Simulation summary

Ba3Lu4O9 (R32) by r2SCAN → B$_0$ 118 GPa
P4Se4 (P21/c) by r2SCAN+rVV10 → B$_0$ 13 GPa
Sc$_2$PtSi$_3$ (P2$_1$/m, No. 11) by r2SCAN → B$_0$ 126 GPa
Li3YPt2 (P-3m1) by r2SCAN → B$_0$ 68 GPa
Zn$_{17}$W$_{18}$TcN$_{36}$ (Cm, No. 8) by r2SCAN → B$_0$ 284 GPa
Fe$_7$Al (I4/mmm, No. 139) by r2SCAN+rVV10 → B$_0$ 178 GPa
Sc2WO6 (Pbcn) by r2SCAN → B$_0$ 188 GPa
MgHg$_2$S$_3$ (Imm2, No. 44) by r2SCAN+rVV10 → B$_0$ 61 GPa
tau-boride Co$_{20}$Al$_3$B$_6$ by PBEsol → B$_0$ 258 GPa
YPt$_3$Al$_2$ (Imma, No. 74) by r2SCAN → B$_0$ 156 GPa
Hf$_2$Se$_3$S$_3$ (Pm, No. 6) by r2SCAN+rVV10 → B$_0$ 39 GPa
LiSnTe$_2$ (C2/c, No. 15) by r2SCAN → B$_0$ 33 GPa
Sr$_3$Nb$_2$O$_7$ (Cmcm, No. 63) by r2SCAN → B$_0$ 155 GPa
Mo$_{24}$IrSi$_7$ (Im-3, No. 204) by r2SCAN → B$_0$ 269 GPa
rhombohedral AgSbTe$_2$ by r2SCAN → B$_0$ 53 GPa [measured: AgSbTe2 (Fm-3m): bulk modulus 45 GPa]
Ba3Ru2IrO9 (R-3m) by r2SCAN → B$_0$ 114 GPa